Task: estimate the rev-vdW-DF2 result for the CH₃CHCH adsorbate on the Co/Si-terminated CoSi₂(110) facet.
Answer: net charge of the adsorbed species by Bader analysis -0.79 e, ΔΦ (after minus before adsorption) at one adsorbate per 1.21 nm² -0.38 eV and highest unscaled harmonic adsorbate frequency ω_max 3023 cm⁻¹